Formula & Space group & Case & Functional & Remark & Result \\
\hline
Pt$_5$Co & - & (110) film, about 8 Å thick ({100} on the underlying cubic axes), with Fe for the outermost Co & GGA-PBEsol & - & E$_{vac}$ − E$_F$ 5.53 eV \\
FeCuSb & P4/nmm & (100)-oriented surface, 3.8 Å film & HSE & doubtful: it includes the strain energy of another functional's geometry & γ$_{surf}$ 0.80 J/m² \\
Mo$_2$ZrSe$_6$ & P$\bar{3}$1c & - & optB88-vdW & - & DOS near E$_F$ (about ±0.4 eV) 0.556 states/eV per atom \\
WScN$_3$ & P2$_1$/m & (001)-oriented surface, 7.5 Å film & GGA-PBEsol & - & IP 5.44 eV \\
HfZr2Zn3 & P4/mmm & - & r²SCAN & - & lattice parameter a 3.305 Å; c-axis length 9.943 Å \\
Sc$_8$SiAs$_3$Te$_4$ & R$\bar{3}$m & substitutional sulfur on the tellurium site (site 1 of 2), 1 in 8 & SG4 & - & DOS near E$_F$ (about ±0.4 eV) 0.396 states/eV per atom \\
V$_3$SrO$_8$ & C2/m & (110)-oriented surface, 4.7 Å film & GGA-PBEsol & - & highest spin magnetic moment among all atomic sites 0.717 μB \\
Ni$_3$Pt$_2$ & R$\bar{3}$m & - & GGA-PBEsol & - & lattice parameter a 2.650 Å; c-axis length 31.05 Å \\